Calculated properties

According to G0W0@ωB97X-D3(BJ)//ωB97X-D3(BJ), gaseous AsCl2(NEt2) (name: dichloro(diethylamino)arsine) (remark: not checked against measurements) has a negative of the energy of occupied level 21 relative to vacuum, counted from the highest, degenerate levels grouped of 28.5 eV.